DFT results

We ran r2SCAN meta-GGA on Pt4Y3Si4 [Immm] and found that its shortest Pt–Si bond length is 2.46 Å and its shortest Y–Si bond length is 2.93 Å.

When In3MoHf4 [P4/mmm] is calculated with r2SCAN meta-GGA, the E_form is -0.21 eV per atom.

We ran r2SCAN meta-GGA on C8H12ClNO2 [Cc] and found that its r²SCAN energy gap without spin-orbit interaction is 3.35 eV.

When BaZnBi2 [P4/nmm] is calculated with r2SCAN+rVV10, the EFG tensor eigenvalue V_zz for Ba is 0.22 ×10²¹ V/m², the EFG asymmetry parameter η at the Ba site is 0.00, the Ba quadrupolar coupling magnitude is 1.25 MHz, the highest ν_NQR(Ba) is 0.626 MHz, the EFG tensor eigenvalue V_zz for Zn is -1.30 ×10²¹ V/m² and the EFG asymmetry parameter η at the Zn site is 0.00.

We ran r2SCAN+rVV10 on Pb2Ca6NCl [Fm-3m] and found that its calculated E_g is 0.30 eV.

We ran r2SCAN+U on IrNiO4 [Cmmm] and found that its ratio of bulk modulus to shear modulus is 2.20, its longitudinal wave velocity is 6.04 km s⁻¹, its speed of sound (transverse waves) is 3.21 km s⁻¹, its average sound speed v_avg is 3.59 km s⁻¹, its Θ_D is 490 K and its amorphous limit of the lattice thermal conductivity is 1.5 W m-1 K-1.

We ran r2SCAN+rVV10 on Y4GeSbTe2 [P2/m] and found that its orbital-resolved DOS at E_F for Te 5p (eV⁻¹ per Te atom) is 0.056.

We ran r2SCAN+rVV10 on Ni2TaTe2S [P21/m] and found that its Re(ε) at 633 nm is 9.1 and its imaginary part of the dielectric constant at a wavelength of 633 nm is 13.

When IrSn3S8 [R-3m] is calculated with r2SCAN+rVV10, the shortest Ir–S bond length is 2.38 Å and the shortest Sn–S bond length is 2.56 Å.

When Mg3Ta2Al18 [Fd-3m] is calculated with r2SCAN meta-GGA, the mean atoms-in-molecules (AIM) basin volume for Mg is 7.3 Å^3, the mean atoms-in-molecules (AIM) basin volume for Ta is 29.8 Å^3 and the mean atoms-in-molecules (AIM) basin volume for Al is 17.6 Å^3.

We ran r2SCAN+U shifted to the HSE06 gap on Mn2SiP4O14 [C2/c] and found that its refractive index n (λ → ∞) is 1.60, its ε_∞ is 2.56, its optical constant n at 589 nm is 1.61, its long-wavelength refractive-index anisotropy is 0.028, its birefringence at 589 nm is 0.029 and its Abbe value is 75.

We ran r2SCAN shifted to the HSE06 gap on Cr4BiRbO14 [P21/c] and found that its refractive index n (λ → ∞) is 2.15, its ε_∞ is 4.61, its optical constant n at 589 nm is 2.27, its long-wavelength refractive-index anisotropy is 0.039, its birefringence at 589 nm is 0.035 and its Abbe value is 12.

We ran r2SCAN meta-GGA on FeLa2N3 [C2/c] and found that its average partial charge on lanthanum by Bader partitioning is 1.83 e, its average partial charge on iron by Bader partitioning is 1.23 e and its average partial charge on nitrogen by Bader partitioning is -1.63 e.

When Pa2CaBaO7 [I-4m2] is calculated with r2SCAN meta-GGA, the calculated minimum vertical gap between the valence and conduction bands is 3.56 eV and the calculated band gap including spin-orbit coupling is 3.08 eV.

When NbBa3F10 [Cmcm] is calculated with r2SCAN meta-GGA, the pressure coefficient of the band gap dE_g/dP is 17.1 meV/GPa, the calculated band gap volume deformation potential is -1.15 eV, the calculated direct-gap volume deformation potential a_V is -1.14 eV, the normalized volume derivative of the magnetic moment, (V/M)(dM/dV) is 0.04 and the modulus of hydrostatic compression is 67.4 GPa.

We ran r2SCAN meta-GGA on AuCuMg4 [I422] and found that its shear modulus is 24.5 GPa, its E is 65.3 GPa, its lateral contraction ratio ν is 0.33, its theoretical density is 5.25 g/cc, its modulus of hydrostatic compression is 65.5 GPa and its elastic anisotropy index Aᵁ is 3.0.